Calculations on MnPtO4 (I41md) with DFT-PBEsol yield a magnetic moment of 0.0 μB per atom.